Na$_{4}$AgInH$_{8}$ (Cmmm, No. 65) / WC (remark: doubtful: it relaxed to a cell whose proportions differ from the given one's by over 8%) / volume 14 Å³ per atom
Cs$_{2}$AuInBr$_{6}$ (Fm-3m, No. 225), external pressure of 0.5 GPa / DFT (PBE) / volume 34 Å³ per atom
ordered GeS$_{0.4}$Se$_{0.6}$ (C2/m, No. 12), external pressure of 1.5 GPa / DFT (PBE) / volume 21 Å³ per atom
TlGa$_{3}$AlN$_{5}$ (R3m, No. 160) / BLYP+D3(BJ) / volume 13 Å³ per atom